N-decorated O vacancy near the interface of amorphous SiO₂ on amorphous InGaZnO₄ (3.3 Å into the amorphous InGaZnO4 from interface 1) was studied in TASK (remark: one site in one model; a metastable level in HSE06; the glass itself may hold the carrier; includes a wider rearrangement of the stack; its depth differs with its charge; the same calculation in HSE06 missed its lab check), where its E(+2/+1) − EV, with EV of amorphous InGaZnO₄ equals 0.44 eV.
N-decorated O vacancy near the interface of amorphous Al₂O₃ on amorphous InGaZnO₄ (2.0 Å into the amorphous Al2O3 from interface 1) was studied in DFT-HSE06 (remark: one site in one model; includes a wider rearrangement of the stack; this method missed its lab check), where its E(+3/+2) − EV, with EV of amorphous InGaZnO₄ equals 1.51 eV.